Computed values

| Formula | Space group | System | Method | AMSET thermopower at 600 K for 10¹⁹ cm⁻³ hole doping [uV/K] | Maximum p-type power factor at 600 K from AMSET [μW/(cm K²)] | Peak thermoelectric power factor (PF) for holes along the most favorable axis calculated with AMSET at 600 K [μW/(cm K²)] | AMSET p-type PF_best/PF_worst at 600 K and the optimal doping for the best axis | ZT_max (p-type, T = 600 K, κ$_{ph}$ assumed) |
|---|---|---|---|---|---|---|---|---|
| tetragonal GaCuSi$_{2}$As$_{4}$ | I$\bar{4}$2m | temperature: 600, bands: hse06, carriers: holes, doping: 19 | AMSET without the carriers' screening of phonons (r2SCAN's bands fitted to HSE06's, with spin-orbit coupling) | 356 | 62.9 | 65.4 | 1.1 | 1.57 |